First-principles data

MgGa2 (Pbam), r2SCAN structure, axes c < a < b by r²SCAN with spin–orbit coupling => ballistic conductance per unit area across the (111) plane 0.495 ×10¹⁵ S/m²
Zr5Rh2In4 (Pbam), r2SCAN structure, axes c < a < b by r²SCAN with spin–orbit coupling => ballistic conductance per unit area across the (001) plane 0.364 ×10¹⁵ S/m², ballistic conductance per unit area across the (100) plane 0.111 ×10¹⁵ S/m², ballistic conductance per unit area across the (010) plane 0.0735 ×10¹⁵ S/m², ballistic conductance per unit area across the (110) plane 0.106 ×10¹⁵ S/m², ballistic conductance per unit area across the (101) plane 0.335 ×10¹⁵ S/m², ballistic conductance per unit area across the (011) plane 0.358 ×10¹⁵ S/m²
NaSn$_{2}$As$_{2}$ (#166), relaxed using the r2SCAN functional by r²SCAN with spin–orbit coupling (remark: without dispersion, so weakly bound layers or chains may lie too far apart) => ballistic conductance per unit area across the (0001) plane 0.157 ×10¹⁵ S/m², ballistic conductance per unit area across the (10-10) plane 0.235 ×10¹⁵ S/m², ballistic conductance per unit area across the (11-20) plane 0.239 ×10¹⁵ S/m², ballistic conductance per unit area across the (10-11) plane 0.232 ×10¹⁵ S/m²
A15 Mo3Ge (Pm-3n) by LAK (remark: not checked against measurements) => ballistic conductance per unit area across the (001) plane 0.825 ×10¹⁵ S/m², ballistic conductance per unit area across the (110) plane 0.788 ×10¹⁵ S/m², ballistic conductance per unit area across the (111) plane 0.788 ×10¹⁵ S/m², average Sharvin conductance per unit area over all plane orientations 0.800 ×10¹⁵ S/m²